Simulation summary

compound  symmetry  system  method  remark  result
rhombohedral CsLaS2  R3m  -  r2SCAN+rVV10  -  net magnetization 0.00 Bohr magnetons per atom
orthorhombic AlSbTe  Pmc21  -  r2SCANh  -  formation energy -0.39 eV atom⁻¹
tetragonal BeMoO4  I-4  -  G0W0 from r2SCAN, before the exciton  -  one-shot GW bandgap before subtracting the exciton binding energy 7.14 eV
monoclinic NaBeTiCl7  C2/m  -  r2SCAN+U  -  formation energy -1.73 eV atom⁻¹
monoclinic K3Cr2O4F4  C2  -  r2SCAN+U  -  theoretical density 2.53 g cm⁻³
cubic Rb2MgBeF6  Fm-3m  -  r2SCAN0  -  volume 11.8 Å^3/atom
Li5Mn3F12  P-1  -  DFT-r2SCAN  -  calculated energy gap 0.25 eV
ThCr2Si2-type LuIr2Si2  I4/mmm  -  DFT-r2SCAN  -  modulus of rigidity (G) 111 GPa; Young modulus 281 GPa
monoclinic Cs5Co2F12  P2/m  -  r2SCAN+U  -  theoretical density 4.36 g cm⁻³; energy above the lowest-energy combination of other phases 1 meV per atom
orthorhombic Ba4FeO5  Immm  -  r2SCAN+U  -  volume 19.1 Å^3/atom
rhombohedral CsKRh2Te4  R-3m  -  DFT-r2SCAN  -  net magnetization 0.00 Bohr magnetons per atom
orthorhombic LiNdO2  Pmmn  permittivity: PBEsol  an optimally tuned hybrid (PBE-based, from PBEsol's permittivity)  4f levels left out  calculated band gap indirectness (E_dir − Eg) from the optimally tuned hybrid 0.24 eV; tuned SR EXX fraction 29.0 %; spread of the Wannier function used for tuning 1.06 Å²
monoclinic LiSbS2  C2/c  -  r2SCAN+rVV10  -  theoretical density 3.81 g cm⁻³; energy above the lowest-energy combination of other phases 10 meV per atom; cohesive energy 3.43 eV atom⁻¹
cubic Cs2ReBr6  Fm-3m  -  DFT-r2SCAN  -  theoretical density 4.85 g cm⁻³; energy above the lowest-energy combination of other phases -124 meV per atom; cohesive energy 3.16 eV atom⁻¹
monoclinic Ga2Te2Se  Cc  -  DFT-PBE  -  volume 30.5 Å^3/atom
Li2Ge2Se5  Cmc21  -  DFT-r2SCAN  -  formation energy -0.70 eV atom⁻¹